Computed values

Within r²SCAN, Y4GeSe3 [Cmmm] is found to have a ρλ product along the least favorable axis of 19.7 ×10⁻¹⁶ Ω m².
C11H14Cl2N2Sn [P-1] was studied in r2SCAN+rVV10 shifted to the HSE06 gap, where its zero-frequency electronic refractive index equals 1.81, its electronic part of the relative permittivity (εel) equals 3.27, its index of refraction n for 589 nm light equals 1.87, its birefringence Δn at long wavelengths equals 0.313, its optical birefringence at 589 nm equals 0.370 and its Abbe no. equals 18.